Simulation summary

Task: estimate the HSE06 result for the rubidium aluminum selenide RbAlSe2 in C2/c.
Answer: mean interatomic distance between selenium and its 2 nearest neighbouring atoms 2.390 Å

Q: What does r²SCAN give for Cs1 Hg2 Se3 Te1 Tl1 in P1?
A: The mean interatomic distance between selenium and its 2 nearest neighbouring atoms is 2.590 Å.

Task: estimate the HSE06 result for B2 Li2 S3 Se1 in C2.
Answer: mean interatomic distance between selenium and its 2 nearest neighbouring atoms 2.078 Å and mean interatomic distance between sulfur and its 2 nearest neighbouring atoms 1.929 Å

Task: estimate the HSE06 result for BaAu2SnSe3S in P1.
Answer: mean interatomic distance between selenium and its 2 nearest neighbouring atoms 2.497 Å

Task: estimate the HSE06 result for monoclinic Ga2Se3.
Answer: mean interatomic distance between selenium and its 2 nearest neighbouring atoms 2.419 Å

Task: estimate the HSE06 result for Al3Ga3S6TeSe2 in Cm.
Answer: mean interatomic distance between selenium and its 2 nearest neighbouring atoms 2.320 Å and mean interatomic distance between tellurium and its 2 nearest neighbouring atoms 2.517 Å

Task: estimate the r2SCAN+D3(BJ) result for Ga2 S1 Sb2 Se5 in Cm.
Answer: mean interatomic distance between selenium and its 2 nearest neighbouring atoms 2.609 Å

Q: What does PBEsol give for PdSnSe4 in P21/c?
A: The mean interatomic distance between selenium and its 2 nearest neighbouring atoms is 2.481 Å.

Q: What does HSE06 give for Cs2 Se1 Te3 Ti2 in P1?
A: The mean interatomic distance between selenium and its 2 nearest neighbouring atoms is 2.449 Å.

Task: estimate the HSE06 result for Ge4 O3 Se5 in P1.
Answer: mean interatomic distance between selenium and its 2 nearest neighbouring atoms 2.359 Å